First-principles data

GGA-PBEsol run on CdGeN2, (010) film, about 14 Å thick (on the ordered crystal's own axes), with Hg for the outermost Cd finished: mean distance to the nearest neighbour = 1.928 Å, height between the outermost atoms = 12.66 Å, distance from a replaced site to the nearest atom of the rest of the film = 2.122 Å
r2SCAN meta-GGA run on VMn2Co (Fm-3m), (110) surface, 8.0 Å film (remark: doubtful) finished: mean distance to the nearest neighbour = 2.500 Å, distance between the film's outermost nuclei = 6.523 Å, shortest distance between two atoms = 2.460 Å
r2SCAN meta-GGA run on WPt2Ge3 (Pmc21), (010) surface, 9.3 Å film finished: mean distance to the nearest neighbour = 2.505 Å, distance between the film's outermost nuclei = 8.592 Å, shortest distance between two atoms = 2.482 Å
r2SCAN meta-GGA run on GeMn2 (I4/mmm, #139), (100) slab, 8.8 Å film finished: mean distance to the nearest neighbour = 2.553 Å, distance between the film's outermost nuclei = 7.973 Å, shortest distance between two atoms = 2.495 Å
HSE06 hybrid DFT run on InGa4As5 (I-4m2), (100) surface, 6.1 Å film finished: mean distance to the nearest neighbour = 2.477 Å, distance between the film's outermost nuclei = 4.705 Å, shortest distance between two atoms = 2.446 Å
r2SCAN meta-GGA run on AgIn5La6 (Cmmm, #65), (100) slab, 8.2 Å film finished: mean distance to the nearest neighbour = 3.325 Å, distance between the film's outermost nuclei = 5.884 Å, shortest distance between two atoms = 3.115 Å
HSE06 hybrid DFT run on In2Ga3P2Sb3 (Cm), (010) surface, 6.4 Å film finished: mean distance to the nearest neighbour = 2.487 Å, distance between the film's outermost nuclei = 5.174 Å, shortest distance between two atoms = 2.329 Å
HSE06 hybrid DFT run on CoCsF3 (P63/mmc, #194), (11-20) slab, 9.3 Å film finished: mean distance to the nearest neighbour = 2.223 Å, distance between the film's outermost nuclei = 8.737 Å, shortest distance between two atoms = 2.000 Å
r2SCAN meta-GGA run on Au2LaNi (Cmcm, #63), (001) slab, 3.7 Å film finished: mean distance to the nearest neighbour = 2.546 Å, distance between the film's outermost nuclei = 2.900 Å, shortest distance between two atoms = 2.503 Å
GGA-PBEsol run on AlMn2Mo (P4/mmm, #123), (110) slab, 4.2 Å film (remark: doubtful) finished: mean distance to the nearest neighbour = 2.451 Å, distance between the film's outermost nuclei = 2.752 Å, shortest distance between two atoms = 2.401 Å
GGA-PBEsol run on GeNaSb (P63mc, #186), (10-10) slab, 13.9 Å film finished: mean distance to the nearest neighbour = 2.826 Å, distance between the film's outermost nuclei = 13.48 Å, shortest distance between two atoms = 2.649 Å
r2SCAN meta-GGA run on C49 TiSi2 (Cmcm), (110) surface, 13.6 Å film finished: mean distance to the nearest neighbour = 2.467 Å, distance between the film's outermost nuclei = 12.51 Å, shortest distance between two atoms = 2.370 Å
r2SCAN meta-GGA run on BaNiGa2 (Cmcm), (001) surface, 3.5 Å film finished: mean distance to the nearest neighbour = 2.605 Å, distance between the film's outermost nuclei = 2.390 Å, shortest distance between two atoms = 2.391 Å
HSE06+D3 run on In2Te3 (C2/m, #12), 2D form, 1 layer finished: mean distance to the nearest neighbour = 2.787 Å, height between the outermost atoms = 5.231 Å, lattice constant a = 4.229 Å, lattice constant b = 11.27 Å
r2SCAN meta-GGA run on Al4Cu3 (R-3m, #166), (11-20) slab, 7.0 Å film finished: mean distance to the nearest neighbour = 2.502 Å, distance between the film's outermost nuclei = 5.692 Å, shortest distance between two atoms = 2.448 Å
GGA-PBEsol run on Cr2N5Zr3 (C2/m, #12), (100) slab, 13.1 Å film finished: mean distance to the nearest neighbour = 2.082 Å, distance between the film's outermost nuclei = 12.09 Å, shortest distance between two atoms = 1.960 Å
r2SCAN meta-GGA run on Au3BaGe (I4mm, #107), (100) slab, 4.7 Å film finished: mean distance to the nearest neighbour = 2.667 Å, distance between the film's outermost nuclei = 2.786 Å, shortest distance between two atoms = 2.501 Å
r2SCAN meta-GGA run on C4MoTaZr2 (R3m, #160), (11-20) slab, 4.8 Å film finished: mean distance to the nearest neighbour = 2.110 Å, distance between the film's outermost nuclei = 3.229 Å, shortest distance between two atoms = 1.973 Å
GGA-PBEsol run on B2Ba2CdO6, (100)-oriented film, about 8 Å thick, with Ca for the outermost Ba finished: mean distance to the nearest neighbour = 1.686 Å, height between the outermost atoms = 7.947 Å, distance from a replaced site to the nearest atom of the rest of the film = 2.413 Å
GGA-PBEsol run on LaMn3Ge2 (P63/mmc), (10-10) surface, 7.0 Å film (remark: doubtful) finished: mean distance to the nearest neighbour = 2.441 Å, distance between the film's outermost nuclei = 6.031 Å, shortest distance between two atoms = 2.251 Å
GGA-PBEsol run on Y5Ir2, (001) film, about 7 Å thick, with Co for the outermost Ir finished: mean distance to the nearest neighbour = 2.633 Å, height between the outermost atoms = 5.633 Å, distance from a replaced site to the nearest atom of the rest of the film = 2.473 Å
r2SCAN meta-GGA run on AlCe2Ru2 (Cmce, #64), (110) slab, 10.1 Å film finished: mean distance to the nearest neighbour = 2.276 Å, distance between the film's outermost nuclei = 9.051 Å, shortest distance between two atoms = 2.174 Å
GGA-PBEsol run on Y3AlSe2, (001) film, about 13 Å thick (on the ordered crystal's own axes), with Lu for the outermost Y finished: mean distance to the nearest neighbour = 2.825 Å, height between the outermost atoms = 10.66 Å, distance from a replaced site to the nearest atom of the rest of the film = 2.787 Å
r2SCAN meta-GGA run on Mg4IrCu2 (R-3m), (0001) surface, 14.1 Å film finished: mean distance to the nearest neighbour = 2.604 Å, distance between the film's outermost nuclei = 12.37 Å, shortest distance between two atoms = 2.553 Å